DFT results

With optB88-vdW//rev-vdW-DF2, we obtain for SiH3CH3 adsorbed on Ni/Si-terminated NiSi(111) (remark: the same calculation in rev-vdW-DF2 missed its lab check on binding energies) a harmonic ΔG_ads at 200 °C, 10 Pa of 0.62 eV, a harmonic ΔG_ads at 300 °C, 10 Pa of 0.83 eV and a harmonic ΔG_ads at 400 °C, 10 Pa of 1.04 eV.
With transition-state theory on r2SCAN+rVV10, we obtain for the reaction Si-Si + HF → Si-F + H-Si of one molecule with one Si-Si bond in amorphous hydrogenated silicon-rich nitride (SiN:H) with 13 atomic percent hydrogen (simulation cell Si52N56H16) (at one representative 2.34 Å bond, attacked Si coordinated to 3 N and 1 Si, leaving Si coordinated to 3 N and 1 Si at 94°, 101° and 129° to that bond) (remark: not checked against measurements; the glass is a bond-switching model; other bonds change too; the highest of 2 saddles; no tunnelling or back reaction) a log₁₀(k0/s⁻¹) at 25 °C, with the zero-point term absorbed into the prefactor k0 of 13.9, a log₁₀ of the elementary-step rate constant in s⁻¹ once the molecule has reached the bond, at 400 °C of -1.9, a log10 of the reaction rate per bond in s⁻¹ at 400 °C, in equilibrium with the gas at 1 bar of -6.7, a log₁₀(k0/s⁻¹) at 400 °C, with the zero-point term absorbed into the prefactor k0 of 13.3, a log₁₀ of the elementary-step rate constant in s⁻¹ once the molecule has reached the bond, at 900 °C of 4.4 and a log10 of the reaction rate per bond in s⁻¹ at 900 °C, in equilibrium with the gas at 1 bar of -1.4.
Calculations on a zinc interstitial defect in zinc-blende gallium(III) arsenide (space group #216) (q = +2, no scattering by free electrons or holes) with PBEsol (partly with r2SCAN force constants) + T-matrix and Boltzmann transport (remark: the same calculation in r2SCAN missed its lab check on dopants that give free carriers; the defect's scattering is probably a little low) yield a defect concentration for a 10% reduction in lattice thermal conductivity at 300 K of 8.8e+18 cm^-3 and a defect concentration for a 50% reduction in lattice thermal conductivity at 300 K of 1.7e+20 cm^-3.
Calculations on the elementary step SiH2F* + * → SiH2* + F* on C54-TiSi2(111) with Si termination with harmonic transition-state theory on RPBE//rev-vdW-DF2 yield a log10 k_fwd (s⁻¹) at 200 °C of 10.5, a log10 k_fwd (s⁻¹) at 300 °C of 10.9, a log10 k_fwd (s⁻¹) at 400 °C of 11.2 and a log10 of the reverse reaction rate per site in s⁻¹ at unit coverages and 300 °C of 9.7.